First-principles data

LaBeB (P63/mmc); DFT-r2SCAN; ΔEf 0.0 eV per atom